(110) face of tungsten with a half monolayer of atomic oxygen adsorbed in threefold hollow positions (2×1 periodicity), inhibitor layer of butanethiol (bound by BuSH → C4H9S* + ½ H2), 1.70 nm² supercell by optB88-vdW//r2SCAN+rVV10 (remark: r2SCAN+rVV10 missed its lab check on layers' densities and losses) => reaction energy per additional molecule on increasing the coverage from 0 to 0.6 nm⁻² -2.05 eV
non-crystalline HfO2 with 6.7 surface OH groups per square nanometer, reaction HfCp(NMe2)3 → HfCp(NMe2)3* (between the inhibitors; HfCp(NMe2)3 = (cyclopentadienyl)tris(dimethylamido)hafnium) at a full inhibitor layer of 1,3-dimethylimidazol-2-ylidene (bound by IMe + H* → C5H9N2*; 0.8 per nm²), lateral cell area 1.19 nm², under 10 Pa of gas by transition-state theory on optB88-vdW//r2SCAN+rVV10 (remark: not checked against measurements; from a constrained structure, not a true saddle; one patch of a glass that a learned potential made; the product can fall back, so it assumes a further step that takes 1 s; the top may be a constrained point on the way into the layer; with estimated vibrations) => log10 of the site-normalized net reaction rate in s⁻¹ at 150 °C, with competing channels neglected 2.8, log10 of the site-normalized net reaction rate in s⁻¹ at 250 °C, with competing channels neglected -1.3, log10 of the site-normalized net reaction rate in s⁻¹ at 350 °C, with competing channels neglected -4.2